DFT results

Ba8Bi4H2O (I4/mmm) by r2SCAN+rVV10 -> E_hull 6 meV/atom, cohesive energy Ec 3.73 eV atom⁻¹, crystal density 6.21 g/cm3, DFT+SOC formation energy -1.348 eV atom⁻¹
Bi2S3 (C2/m) by r2SCAN+rVV10 -> highest lattice vibrational frequency 296 cm^-1
α-tungsten monoboride (I4_1/amd) by r2SCAN -> dimensionless electron–phonon coupling (EPC) strength λ 0.47, percentage of the electron-phonon coupling constant λ from the three lowest branches 25 %, superconducting transition temperature 1.2 K, anisotropic superconducting transition temperature 1.4 K, McMillan Tc 1.5 K, Allen–Dynes Tc 1.5 K; vs observed: superconducting temperature = 4.3 K
ZnIn3AsSe4 (P1) by HSE06 with spin–orbit coupling -> number density of carriers of each sign without doping at 900 K 1.3e+15 cm⁻³
Ca4N2S (Cmcm), n-type conduction by HSE06 with spin–orbit coupling -> thermopower S with 1e+18 carriers/cm³ at room temperature -376 μV K⁻¹, thermopower S with 1e+19 carriers/cm³ at room temperature -189 μV K⁻¹, thermopower S with 1e+20 carriers/cm³ at room temperature -60 μV K⁻¹, thermopower S with 1e+21 carriers/cm³ at room temperature -31 μV K⁻¹
MnTiO3 (manganese titanate) (Cmcm) by r2SCAN+U -> u_rms(Mn) along a at 298 K 0.089 Å, rms vibrational amplitude of Mn in the b direction at 298 K 0.094 Å, √⟨u_c²⟩ of Mn at 298 K 0.094 Å, u_rms(Ti) along a at 298 K 0.084 Å, rms vibrational amplitude of Ti in the b direction at 298 K 0.090 Å, √⟨u_c²⟩ of Ti at 298 K 0.075 Å
α-zinc phosphate by r2SCAN -> formation energy from the elements -2.13 eV atom⁻¹; vs observed: Zn3(PO4)2 (phase not stated): formation enthalpy = -2899.5 kJ/mol, or -2.3116 eV/atom (298 K)
LiAlSe2 (lithium aluminum selenide) (Pna2_1) by r2SCAN -> formation energy from the elements -1.26 eV atom⁻¹